When Mn3Cu3Sn2 (P4mm) is calculated with PET-OMat-S (machine-learned potential), the second-order elastic constant C44 is 55.63 GPa. We ran SevenNet-0 (machine-learned potential) on monoclinic In₃Cu₅O₄ (#8) (under 7.5 GPa) and found that its atomic volume is 14.6 Å³ per atom.